As6 Re3 Si1 in I4/mmm, No. 139 was studied in r2SCAN+rVV10, where its theoretical band gap equals 0.26 eV.